The reaction O-SiH2I* + OH → O-SiHI* + H2O (hydrogen abstraction by a radical; following O-H* + SiH2I2 → O-SiH2I* + HI; the grafted Si is bonded to one O of the surface) on SiO₂(101) (α-cristobalite, 4.9 single silanols/nm²) (lateral cell size 1.63 nm²) was studied in rev-vdW-DF2//r2SCAN+rVV10 (remark: not checked against measurements), where its ΔE_rxn (separated reactants → separated products) equals -1.51 eV, its final-state energy with the by-product desorbed, referenced to the isolated reactants (best site found) equals -1.57 eV, its ΔE_rxn from separated reactants to products still adsorbed on the surface equals -2.02 eV and its volatile by-product desorption energy equals 0.51 eV.
Within r2SCAN+rVV10, the reaction AlCl3 → AlCl2* + Cl* (dissociative adsorption) on bare wurtzite ZnO(10-10) (lateral cell size 1.34 nm²) is found to have a change in zero-point energy from the adsorbed initial state to the transition state of -0.01 eV, a zero-point energy correction to the transition-state energy relative to the separated reactants of 0.02 eV, a ΔE_ZPE for reactant adsorption before reaction of 0.03 eV and a ZPVE correction to the reaction energy from separated reactants to the product of 0.03 eV.
Within transition-state theory on rev-vdW-DF2//r2SCAN+rVV10, the reaction O-SnMe(NMe2)2* + H2O → O-SnMe(NMe2)(OH)* + HNMe2 (co-reactant's ligand exchange; following O-H* + SnMe(NMe2)3 → O-SnMe(NMe2)2* + HNMe2; the grafted Sn is bonded to one O of the surface) on hydroxylated bixbyite In2O3(111), with 3.4 bridging OH per nm² (1.78 nm² cell) (remark: r2SCAN+rVV10 missed its lab check on barriers; the barrier may be largely the molecule's release from another site) is found to have a log₁₀ of the rate of crossing the barrier from the gas, per free site, in s⁻¹, at p = 1 Torr and T = 100 °C of 4.9, a log₁₀ of the rate of crossing the barrier from the gas, per free site, in s⁻¹, at p = 1 Torr and T = 200 °C of 4.1, a log₁₀ of the rate of crossing the barrier from the gas, per free site, in s⁻¹, at p = 1 Torr and T = 300 °C of 3.6, a log₁₀ of the rate of crossing the barrier from the gas, per free site, in s⁻¹, at p = 1 Torr and T = 400 °C of 3.3, a base-10 logarithm of the rate constant (s⁻¹) at 100 °C, with the adsorbed state as the initial state of 7.2 and a base-10 logarithm of the rate constant (s⁻¹) at 200 °C, with the adsorbed state as the initial state of 8.4.
hydrogen diffusion toward the stepped Rh(211) surface from below (least tightly bound of 11 adsorbed H per cell (15.5 per nm²), returning to its most stable surface site from its most stable site up to 2.15 Å below, with the others kept on the surface) was studied in BEEF-vdW on rescaled rev-vdW-DF2 geometries (remark: not checked against measurements), where its overall energy barrier without zero-point correction equals 0.13 eV.